{"compound": "CaZn4Al2", "space_group": "I4/mmm", "method": "DFT (PBEsol)", "lowest zone-center optical phonon frequency (negative if imaginary) [cm^-1]": 88.69}
{"compound": "MnFe5Al6", "space_group": "Cmmm", "method": "DFT (PBEsol)", "lowest zone-center optical phonon frequency (negative if imaginary) [cm^-1]": 63.52}
{"compound": "Zr3CoAl3Sn2", "space_group": "P-62m", "method": "MACE-MPA-0 (machine-learned potential)", "lowest zone-center optical phonon frequency (negative if imaginary) [cm^-1]": 97.43}
{"compound": "Ni5GeAs2", "space_group": "Immm", "method": "DFT (PBEsol)", "lowest zone-center optical phonon frequency (negative if imaginary) [cm^-1]": 72.39}
{"compound": "Co2PtPd", "space_group": "P4/nmm", "method": "DFT (PBEsol)", "lowest zone-center optical phonon frequency (negative if imaginary) [cm^-1]": 59.50}
{"compound": "W3Cr", "space_group": "Fm-3m", "method": "SevenNet-l3i5 (machine-learned potential)", "lowest zone-center optical phonon frequency (negative if imaginary) [cm^-1]": 77.83}
{"compound": "FeCo8", "space_group": "I4/mmm", "method": "MEAM (force field)", "lowest zone-center optical phonon frequency (negative if imaginary) [cm^-1]": 160.2}
{"compound": "MgCdHg2Te4", "space_group": "R3m", "method": "PET-OMat-S+D3(BJ) (machine-learned potential)", "lowest zone-center optical phonon frequency (negative if imaginary) [cm^-1]": 17.61}
{"compound": "AuAlS2", "space_group": "C2/c", "method": "PET-MAD-S 1.6 (machine-learned potential)", "lowest zone-center optical phonon frequency (negative if imaginary) [cm^-1]": 58.38}
{"compound": "BaAg2SnS2Se2", "space_group": "C2", "method": "PET-OMat-S+D3(BJ) (machine-learned potential)", "lowest zone-center optical phonon frequency (negative if imaginary) [cm^-1]": 41.25}
{"compound": "CaAg2TeSe4", "space_group": "Imma", "method": "PET-OMAD-S (machine-learned potential)", "lowest zone-center optical phonon frequency (negative if imaginary) [cm^-1]": -25.63}
{"compound": "Pd6CuAs", "space_group": "I4/mmm", "method": "PET-MAD-S 1.6 (machine-learned potential)", "lowest zone-center optical phonon frequency (negative if imaginary) [cm^-1]": 104.7}
{"compound": "Sn2Ge3SeTe4", "space_group": "R3m", "method": "MACE-MPA-0 (machine-learned potential)", "lowest zone-center optical phonon frequency (negative if imaginary) [cm^-1]": 29.21}
{"compound": "CuIn2PSe2", "space_group": "I-4m2", "method": "DFT (PBEsol)", "lowest zone-center optical phonon frequency (negative if imaginary) [cm^-1]": 48.59}
{"compound": "Sr4CaTe5", "space_group": "I4/mmm", "method": "DFT (PBEsol)", "lowest zone-center optical phonon frequency (negative if imaginary) [cm^-1]": 30.55}
{"compound": "CaFeIrP2", "space_group": "I-4m2", "method": "PET-OMat-S (machine-learned potential)", "lowest zone-center optical phonon frequency (negative if imaginary) [cm^-1]": 146.6}